DFT-HSE06 run on cubic lanthanum platinum bismuthide (LaPtBi) [F-43m, No. 216], lattice fixed to that of ScPtBi finished: theoretical band gap = 1.06 eV
DFT-r2SCAN run on 2H-germanium, +4.5% shear deformation between [0001] and [11-20] finished: mean distance to the nearest neighbour = 2.440 Å, shortest distance from Ge to its first shell of neighbours = 2.440 Å, longest distance from Ge to its first shell of neighbours = 2.470 Å
BLYP run on trigonal Ba3Zr2SnO9 [P-3m1, No. 164] finished: electron effective mass = 0.82 electron masses
DFT-HSE06 run on orthorhombic RbCaAuS2 [Cmme, No. 67] finished: theoretical band gap = 3.26 eV